{"formula": "the gas-phase abstraction TiCl4 + SiH3 → TiCl3 + SiH3Cl", "xc": "CCSD(T)//ωB97X-D3(BJ)", "remark": "the same calculation in ωB97M-V missed its lab check on transition metals' reaction enthalpies", "ΔH_rxn at 298 K [kJ mol⁻¹]": -80.9}
{"formula": "gas-phase reaction InCl3 + H2O → InCl2(OH) + HCl", "xc": "ωB97M(2)//PBE0-D3(BJ)", "remark": "not checked against measurements", "enthalpy of reaction at 298 K [kJ mol⁻¹]": 75.7}
{"formula": "homogeneous gas-phase protolytic reaction between SiH2Cl2 and HI producing SiH2ClI and HCl", "xc": "PBE0-D3(BJ)//ωB97X-D3(BJ)", "ΔH_rxn at 298 K [kJ mol⁻¹]": 12.7}
{"formula": "the gas-phase reaction MoOF4 → MoOF3 + F", "xc": "ωB97M(2)//PBE0-D3(BJ)", "enthalpy of reaction at 298 K [kJ mol⁻¹]": 431.3}